First-principles data

r2SCAN with HSE06 band edges gives interstitial H in La2Pd2O5 [P42/m] a zero-phonon transition energy for hole capture by the q = -1 defect of 2.09 eV, a lattice relaxation energy for hole capture by the -1 charge state of 0.57 eV, a mean phonon energy of the q → q + 1 hole-capture transition with q = -1 of 129 meV, a ΔE_b (classical, nonradiative hole capture, q = -1) of 1.00 eV, a PL peak position for radiative hole capture by the -1 charge state of 1.52 eV and an emission linewidth at 300 K for hole capture by the -1 charge state of 0.64 eV.